4H-SiC, defect pair of a B-for-C substitution and a vacancy on the C sublattice, 4H polytype, charge 0, spin 1/2, on the quasi-cubic site of C and the quasi-cubic site of C, about C1 symmetry, nucleus: C with 4 Si at 1.87 to 1.88 Å, 4.87 Å from the atom with the most spin
functional: r2SCAN on HSE06 geometries
remark: in a test radical the isotropic part was over 25% off the all-electron value
isotropic HFCC for ¹³C: 24.9 MHz
dipolar ¹³C hyperfine coupling constant T (A∥ = a$_{iso}$ + 2T): 3.57 MHz